Calculations on adsorbed atomic S on the (111) surface of Cu (space group Fm-3m) (unreconstructed, with the A step (close-packed, with a square microfacet), on the vicinal (557) surface with terraces 12.4 Å wide, one S per 7.6 Å of step, with S at the step, bonded to 2 Cu of the step's edge, 2 Cu of the step's foot and 1 Cu of the terrace) with RPBE on rescaled PBEsol geometries (remark: not checked against measurements) yield an energy relative to its best terrace site of -0.32 eV.